compound	symmetry	theory	DOS within ~0.4 eV of E_F [states/eV per atom]
Ca2MgCu4	I4/mcm	DFT-r2SCAN	0.427